1. LaAuIn, (001) film, about 12 Å thick (on the ordered crystal's own axes), with Ca for the outermost La: HISS+SOC electronic density of states near the Fermi level (within about 0.2 eV) 0.558 states/eV per atom
2. Sr4Sn2Bi5 in P2/m, (100) surface, 16.0 Å film: MS0 (remark: doubtful: it includes the strain energy of another functional's geometry) surface formation energy 0.6 J/m2
3. Nb2CuCS2 in P3m1, neutral native S interstitial (S_i), 24 atoms per supercell: HSE06 electronic density of states near the Fermi level (within about 0.4 eV) 0.184 states/eV per atom
4. CsSnBiI4Br2 in Cc: r²SCAN50 (remark: doubtful: it includes the strain energy of another functional's geometry) E_mix (ref. CsSnBiBr6 and CsSnBiI6, both P-31c) -2.909 meV/atom
5. Rb2RhF6 in P-3m1, Ba incorporated on the Rb sublattice (Ba_Rb), 1 out of 6: r2SCAN total magnetization of the cell 2 μ_B, maximum atom-resolved spin moment 0.431 μ_B
6. Cd8La2LiZn in Pmm2: MS-B86bl (remark: doubtful: it includes the strain energy of another functional's geometry) E_mix (ref. Cd4LaZn and Cd4LaLi, both Pmma) 1.789 meV/atom
7. Au2Cu in I4/mmm, (001) surface plane, film thickness 17.2 Å: LDA (remark: doubtful) electronic density of states near the Fermi level (within about 0.2 eV) 0.272 states/eV per atom
8. vanadium digermanide (VGe2) in I4/mmm: HSEsol electronic density of states near the Fermi level (within about 0.4 eV) 0.343 states/eV per atom
9. ScZr4Se8 in R-3m, neutral Zr vacancy defect (Vac_Zr) (site 2 of 2), 26 atoms per supercell: HSE06 electronic density of states near the Fermi level (within about 0.4 eV) 0.264 states/eV per atom
10. KRhTe2 in P-3m1, (10-10) surface plane, film thickness 7.1 Å: r2SCAN mean NN distance 2.821 angstrom, slab thickness between the outermost nuclei 5.609 angstrom, smallest interatomic separation 2.598 angstrom
11. Pt5Ag7 in Pm, neutral Ag vacancy (site 6 of 7), 36-atom cell, Ag-rich: PBEsol ΔE_f 1.3 eV
12. In3Ga3As2Sb4 in P3m1, neutral Ga vacancy (site 3 of 3), 36-atom cell, from the pure elements: r2SCAN (remark: doubtful) ΔE_f 2.5 eV